According to r2SCAN meta-GGA, Al in Fm-3m (+1.6% biaxial strain in the (111) plane, other dimensions held) has a (ρλ)_ab of 5.268 10⁻¹⁶ Ω m², a (ρλ)_c of 5.348 10⁻¹⁶ Ω m², a strain energy E_s of 5.350 meV per atom and a mean biaxial stress (tension positive) of 3.212 GPa.
At the DFT (PBEsol) level, RuIr in P-3m1, trigonal shows a (ρλ)_ab of 4.910 10⁻¹⁶ Ω m² and a (ρλ)_c of 5.772 10⁻¹⁶ Ω m².